DFT results

trigonal mercury zinc telluride (HgZnTe2) (P3m1, trigonal) (constrained to the CdZnTe2 lattice) was studied in SevenNet-l3i5 (machine-learned potential), where its lowest optical phonon at the zone centre (negative if imaginary) equals 27.23 cm⁻¹.
Within rVV10, trigonal Mo3S4Se2 (P-3m1, trigonal) is found to have a lowest optical phonon at the zone centre (negative if imaginary) of 19.18 cm⁻¹.
Within PBEsol, D022-TiGa3 (I4/mmm) is found to have a lowest optical phonon at the zone centre (negative if imaginary) of 125.1 cm⁻¹.
WMoSeTe3 (P3m1) was studied in rev-vdW-DF2, where its lowest optical phonon at the zone centre (negative if imaginary) equals 24.27 cm⁻¹.
Cu2CdGeSe4 (I-42m) was studied in SevenNet-l3i5+D3(BJ) (machine-learned potential), where its lowest optical phonon at the zone centre (negative if imaginary) equals 39.59 cm⁻¹.
trigonal CCdSSi (P3m1, trigonal) was studied in MACE-MPA-0 (machine-learned potential), where its lowest optical phonon at the zone centre (negative if imaginary) equals 67.65 cm⁻¹.
Within PBEsol, CaMg2Bi2 (P-3m1) (-0.5% biaxial strain in the (0001) plane) is found to have a lowest optical phonon at the zone centre (negative if imaginary) of 56.01 cm⁻¹.
Within BLYP, rhombohedral C2GeSi (R3m, rhombohedral) (constrained to the SnSiC2 lattice) is found to have a lowest optical phonon at the zone centre (negative if imaginary) of 201.9 cm⁻¹.
Within SevenNet-0 (machine-learned potential), rhombohedral lithium aluminum fluoride (LiAlF4) (R-3m, rhombohedral) is found to have a lowest optical phonon at the zone centre (negative if imaginary) of -162.9 cm⁻¹.
Within SevenNet-l3i5 (machine-learned potential), tetragonal indium gallium nitride (InGa3N4) (P-4m2, tetragonal) (+1.2% (001) biaxial strain) is found to have a lowest optical phonon at the zone centre (negative if imaginary) of 109.8 cm⁻¹.
LiEuHfWO6 (F-43m) was studied in SevenNet-0 (machine-learned potential), where its lowest optical phonon at the zone centre (negative if imaginary) equals -201.2 cm⁻¹.
alpha-Bi (at a pressure of 4.5 GPa) was studied in PBE, where its lowest optical phonon at the zone centre (negative if imaginary) equals 61.93 cm⁻¹.
orthorhombic Ag-Au-Sn compound Ag5AuSn2 (Pmm2, orthorhombic) was studied in PET-OMAD-S (machine-learned potential), where its lowest optical phonon at the zone centre (negative if imaginary) equals 33.63 cm⁻¹.
WMoSe4 (P-6m2) (+4.5% biaxial strain in the (0001) plane) was studied in PBE+D3(BJ), where its lowest optical phonon at the zone centre (negative if imaginary) equals 25.63 cm⁻¹.
Within PBEsol, wurtzite SeZn (P63mc, hexagonal) is found to have a lowest optical phonon at the zone centre (negative if imaginary) of 53.10 cm⁻¹.
Within SevenNet-l3i5 (machine-learned potential), tetragonal potassium scandium niobium oxide (KScNb2O6) (P4/mmm, tetragonal) is found to have a lowest optical phonon at the zone centre (negative if imaginary) of -249.5 cm⁻¹.
trigonal Ge11Sn (P3m1, trigonal) was studied in PBE, where its lowest optical phonon at the zone centre (negative if imaginary) equals 34.24 cm⁻¹.
Within LDA, cubic Ce-Ga compound Ce3Ga (Pm-3m, cubic) (at a pressure of 0.5 GPa) is found to have a lowest optical phonon at the zone centre (negative if imaginary) of 39.51 cm⁻¹.
Within PBE+D3, rhombohedral C2SiSn (R3m, rhombohedral) is found to have a lowest optical phonon at the zone centre (negative if imaginary) of 124.6 cm⁻¹.
MgCd2O3 (P-3m1) (-1% biaxial strain in the (0001) plane) was studied in MACE-MPA-0 (machine-learned potential), where its lowest optical phonon at the zone centre (negative if imaginary) equals 89.65 cm⁻¹.
NbTaC2 (P4/mmm) was studied in PW91, where its lowest optical phonon at the zone centre (negative if imaginary) equals 175.9 cm⁻¹.
tetragonal Au-Zn compound AuZn2 (I4/mmm, tetragonal) (uniaxial [110] strain of +2.25%) was studied in vdW-DF-cx, where its lowest optical phonon at the zone centre (negative if imaginary) equals 115.3 cm⁻¹.
InScN2 (P3m1) was studied in SevenNet-0 (machine-learned potential), where its lowest optical phonon at the zone centre (negative if imaginary) equals 69.14 cm⁻¹.
Within LDA, a two-dimensional crystal of zinc oxide (ZnO) is found to have a lowest optical phonon at the zone centre (negative if imaginary) of 110.3 cm⁻¹.
Within PBEsol, orthorhombic Ge2HfO8Sn (Cmmm, orthorhombic) is found to have a lowest optical phonon at the zone centre (negative if imaginary) of 87.85 cm⁻¹, a mean electronic relative permittivity of 4.614 and a long-wavelength refractive index (mean over directions) of 2.148.
rhombohedral Ir-Rh-Co compound IrRhCo2 (R-3m, rhombohedral) was studied in MACE-MPA-0 (machine-learned potential), where its lowest optical phonon at the zone centre (negative if imaginary) equals 77.49 cm⁻¹.
trigonal copper zinc sulfide (CuZnS2) (P3m1, trigonal) (+3% equibiaxial strain in (0001), other strain components zero) was studied in PET-MAD-S 1.6 (machine-learned potential), where its lowest optical phonon at the zone centre (negative if imaginary) equals 73.11 cm⁻¹.
Within GFN1-xTB (tight binding), CuPt-ordered InGaP2 (R3m) (at 1.5 GPa) is found to have a lowest optical phonon at the zone centre (negative if imaginary) of 50.79 cm⁻¹.
tetragonal magnesium cadmium silicide (MgCdSi) (I-4m2, tetragonal) was studied in SevenNet-0 (machine-learned potential), where its lowest optical phonon at the zone centre (negative if imaginary) equals 66.50 cm⁻¹.
SnWO5 (Cc) was studied in PET-OMat-S (machine-learned potential), where its lowest optical phonon at the zone centre (negative if imaginary) equals 83.28 cm⁻¹.
tetragonal gallium tin telluride (GaSnTe2) (P4/mmm, tetragonal) was studied in PBEsol, where its lowest optical phonon at the zone centre (negative if imaginary) equals 36.57 cm⁻¹.
Within PBE, tetragonal molybdenum tungsten oxide (MoWO6) (P4/mmm, tetragonal) is found to have a lowest optical phonon at the zone centre (negative if imaginary) of -413.9 cm⁻¹.